DFT results

When Co on the Cd site (CoCd) in monoclinic Ag4CdSi2S7 (Cc) is calculated with r²SCAN with HSE06 band edges (remark: further charges may be stable), the (−1/0) defect level above the top of the valence band is 1.85 eV and the (−1/0) defect level below the bottom of the conduction band is 0.53 eV.
We ran HSE06 on As on the O site (AsO) in alpha-quartz silica (P3221) (remark: further charges may be stable) and found that its (−1/0) defect level above the top of the valence band is 5.13 eV and its (−1/0) defect level below the bottom of the conduction band is 2.68 eV.
When N on the S site (NS) in monoclinic rubidium indium sulfide RbIn5S8 (C2/m) (crystallographic site 4i, (x, y, z) = (0.08, 0, 0.63)) is calculated with r²SCAN with HSE06 band edges, the (+2/+3) defect level above the top of the valence band is 0.47 eV, the (+2/+3) defect level below the bottom of the conduction band is 1.86 eV, the (+1/+2) defect level above the top of the valence band is 0.77 eV, the (+1/+2) defect level below the bottom of the conduction band is 1.57 eV, the (−1/+1) defect level above the top of the valence band is 1.22 eV and the (−1/+1) defect level below the bottom of the conduction band is 1.11 eV.
When interstitial H in SrSc2S4 (Pnma) is calculated with HSE06, the (−1/+1) defect level above the top of the valence band is 1.93 eV and the (−1/+1) defect level below the bottom of the conduction band is 0.40 eV.